{"compound": "B2 IrAl", "space_group": "Pm-3m", "method": "PBE", "remark": "doubtful", "near-Fermi-level density of states (DOS, window half-width ≈ 0.2 eV) [states/eV per atom]": 0.233}
{"compound": "SiGe7", "space_group": "P-43m", "method": "Tersoff (force field)", "max. Γ phonon freq. (computed cell) [cm^-1]": 411.3, "enthalpy of mixing ΔH_mix with respect to pure Fd-3m germanium and Fd-3m silicon [meV/atom]": 3.595}
{"compound": "MoO2", "space_group": "Fd-3m", "method": "r2SCAN", "unit-cell parameter a [Å]": 8.206, "crystal density [g/cm3]": 6.151, "mean nearest-neighbor separation [Å]": 2.042, "smallest interatomic separation [Å]": 2.042, "measured": "MoO2 (P21/c): density 6.47 g/cm³ (given as specific gravity)"}
{"compound": "FeCoB2 (100) surface", "space_group": "Pmn21", "system": "6.0 Å thick film", "method": "WC", "remark": "doubtful: it includes the strain energy of another functional's geometry", "surface energy [J m⁻²]": 3.48}